Calculated properties

| Formula | Space group | Case | Method | Average electron effective mass [m_0] |
|---|---|---|---|---|
| thallium hexachlorostannate | Fm3̄m | - | optB88-vdW | 0.43 |
| YScGaN₃ | P3m1 | - | DFT-LDA | 0.36 |
| SrBa₂F₆ | P3̄m1 | shear strain of +2.25% between the [0001] and [112̄0] directions | optB88-vdW | 0.48 |
| SnSiO₄ | P2 | (010) biaxial strain, ε∥ = +2.4%, ε⊥ = 0 | DFT (PBEsol) | 0.48 |